| formula | space group | functional | remark | result |
|---|---|---|---|---|
| P-31m Ta2N(0001) on F-43m AlSb(111)B | - | r2SCAN+rVV10 | this method failed a lab check: work of separation | interface separation energy 3.33 J/m² |
| ZrSi2(001) (Cmcm)/TiSi2(021) (Cmcm) | - | r2SCAN+rVV10 | - | interface separation energy 2.69 J/m²; shortest film–substrate distance 2.37 angstrom; contact potential difference Φ(film) − Φ(substrate) -0.412 eV |
| KNbF6 | P42/mcm | r2SCAN | - | smallest commensurate supercell area on GaN(0001) with strain ≤ 2% 176 Å²; misfit strain for the best simple lattice match to GaN(0001) 21.0 % |
| NdZn(100) (Pm-3m)/AlInN2(010) (Pmc21) [wurtzite (10-10)] | - | r2SCAN+rVV10 | this method failed a lab check: work of separation | interface separation energy 2.60 J/m² |
| ScAlCO | R-3m | GW (G0W0@r2SCAN) | - | calculated VBM–CBM gap 1.54 eV |
| R3m RbIO3(11-20) on Fd-3m Si(110) | - | r2SCAN+rVV10 with HSE06 band edges | - | valence band offset ΔEv (positive if lower in the substrate) -1.44 eV; conduction band offset ΔEc (positive if lower in the substrate) 1.03 eV |
| amorphous Al0.8Zr0.2O1.6/4H-SiC heterojunction | - | dielectric-dependent PBE0 | a learned potential made the glass | calculated Eg of the dielectric 6.92 eV |
| CaI2 on PtSe2 | - | r2SCAN+rVV10 with HSE06 band edges | this method failed a lab check: barrier for holes | valence band offset ΔEv (positive if lower in the top layer) 1.27 eV |